First-principles data

CdZnSSe (P6_3mc) | r2SCAN | ΔH_f: -0.83 eV atom⁻¹
V15Cr (Cmmm) | PET-OMat-S (machine-learned potential) | ΔH_f: -0.01 eV atom⁻¹
Ta5W4Al (P4/mmm) | HSE06 (remark: without LO-TO splitting) | ω_max(Γ): 321 cm^-1
CO2 (Pbcn) | HSE06+D3 | min. optical phonon freq. at Γ (imag. as negative): 22.58 cm^-1
Hf2Co6C (Fm-3m) | PBEsol+DMFT | largest long-lived d-shell local moment in the paramagnetic state: 0.230 Bohr magnetons | max. instantaneous d moment: 1.419 Bohr magnetons | quasiparticle mass renormalisation: 1.510
MnPd9Au2 (P4/mmm) | BEEF-vdW | total magnetic moment per atom: 0.47 μB per atom
MoRhCoCu (F-43m) | r2SCAN-L (remark: not the ground state) | V/N: 13.2 A^3/atom
ordered Cu4Sn0.5Ge0.5 (P422), uniaxial strain ∥ [110]: +1% | r2SCAN+SOC | theoretical band gap E_g: 0.00 eV